Computed values

## TiN (I4/mmm)
PBEsol results
(ρλ)_c: 5.905 10⁻¹⁶ Ω m²

## tetragonal yttrium monoarsenide (I4/mmm, #139)
PBE results
(ρλ)_c: 66.32 10⁻¹⁶ Ω m²

## tetragonal yttrium(III) phosphide (I4/mmm, #139)
PBEsol results
(ρλ)_c: 54.51 10⁻¹⁶ Ω m²

## tetragonal ordered Sn0.25Si0.75 (P-4m2, #115)
PBEsol results
(ρλ)_c: 6.981 10⁻¹⁶ Ω m²